* Eu3Bi2S4F4 (I4/mmm, no. 139): rVV10 density of states within about 0.4 eV of the Fermi level 1.922 states/eV per atom, spin polarisation near the Fermi level 92.21 %, largest spin moment on one atom 6.647 μB
* SnSi7C2 (Cm, no. 8), neutral point defect Va_{C} (next to 2 Si), 30-atom cell: rMS-RPBEl density of states within about 0.4 eV of the Fermi level 0.196 states/eV per atom